DFT results

Task: estimate the r2SCAN result for Ni-doped Σ5 (210)[001] symmetric tilt grain boundary of bcc Mo (substituting for Mo 2.4 Å from the boundary plane, one solute atom per 0.89 nm²) (remark: this method missed its lab check).
Answer: segregation energy from a substitutional site in bulk Mo (negative if bound) -0.81 eV